Simulation summary

Calculations on Na2Pt2O3 (P41212) with DFT-r2SCAN yield a volume of 14 Å³ per atom. Calculations on ZnTe–CdTe alloy (35% CdTe) doped with As to 10^17.8 cm⁻³ and grown at 800 °C at anion share 0.6 with HSE (33% exact exchange) with PBEsol spin-orbit shift yield an acceptor level of 0.0600 eV. With DFT-r2SCAN, we obtain for NpCoSb2 (P4/nmm) a volume of 23 Å³ per atom. With r2SCAN+D4, we obtain for zirconium nitride fluoride (P21/c) a density of 5.46 g/cm³ and an energy above competing phases of -95 meV/atom. With PET-MAD, we obtain for a (131)-oriented surface of LaNiGeSi (Cmcm) a transition-state energy for splitting H2 by a learned potential, which relaxed the structures of -0.38 eV, an adsorption energy of whole H2 by a learned potential, which relaxed the structures of -0.50 eV and an energy of H2's fragments side by side by a learned potential, which relaxed the structures of -0.66 eV. Calculations on threefold vacancy beside Sn and Sc in HfO2 at Δμ(O) = −2 eV with VASP (PBEsol, Makov-Payne) yield a depth of the first electron of 1.56 eV, an optical depth of the first electron of 2.92 eV and a correlation energy U of -0.531 eV. With r2SCAN+U, we obtain for LiLa2MnO6 (R-3) a net magnetic moment of 0.2 μB per atom. Calculations on ZnSe, doped with 10^15.87 cm⁻³ N, grown at 1000 °C with anion share 0.45 with HSE (33% exact exchange) yield an acceptor level of 0.0820 eV. With DFT-r2SCAN, we obtain for K3ZnF5 (P4/mmm) a net magnetic moment of 0.0 μB per atom. Calculations on TlBiO2 (I-4) with r2SCAN+rVV10 yield a density of 8.07 g/cm³, an energy above competing phases of 107 meV/atom and a cohesive energy of 3.65 eV/atom. With r2SCAN+rVV10, we obtain for IrB2 (C2/m) a volume of 9 Å³ per atom. Calculations on the (10-1) surface of Nb2TcRhAs2 (P21/m) with RPBE yield an adsorption energy of whole N2 in RPBE of -0.45 eV.